DFT results

[DFT (r2SCAN)] YGaC3 [P6/mmm, no. 191]: formation energy = -0.31 eV per atom
[DFT (r2SCAN)] LaYNi4As4 [P4/mmm]: formation energy = -0.86 eV per atom
[DFT (r2SCAN)] Ti2MoSi [Ama2, no. 40]: formation energy = -0.49 eV per atom
[r2SCAN+rVV10] Ba4ZnGaN4 [Cmmm, no. 65]: formation energy = -0.65 eV per atom
[DFT (r2SCAN)] NaLaAl4Si4 [P2/m, no. 10]: formation energy = -0.27 eV per atom
[DFT (r2SCAN)] Sc3HfAs4 [Pm-3m, no. 221]: formation energy = -1.50 eV per atom
[r2SCANh] BaAu2SiS4 [C2221, no. 20]: formation energy = -1.03 eV per atom
[DFT (r2SCAN)] V2Fe4GeSi [P4/mmm, no. 123]: formation energy = -0.25 eV per atom
[DFT (r2SCAN)] Ca4GaSn3 [Pmm2, no. 25]: formation energy = -0.72 eV per atom
[r2SCAN+rVV10] Li2MgGeTe4 [I-4, no. 82]: formation energy = -0.70 eV per atom
[r2SCAN+U] CuNi4O5 [C2/m, no. 12]: formation energy = -1.11 eV per atom
[SCAN] VO2 [P21/c, no. 14]: formation energy = -2.65 eV per atom [expt.: formation enthalpy = -717.6 kJ/mol (298.15 K)]
[DFT (r2SCAN)] GaSb: formation energy = -0.23 eV per atom [expt.: formation enthalpy = -43.9 kJ/mol (298 K)]
[PBE0] HfVF6 [Fm-3m, no. 225]: formation energy = -3.73 eV per atom
[DFT (r2SCAN)] LiScBi [F-43m]: formation energy = -0.36 eV per atom
[DFT (r2SCAN)] ScZrPd6 [P63/mmc, no. 194]: formation energy = -0.86 eV per atom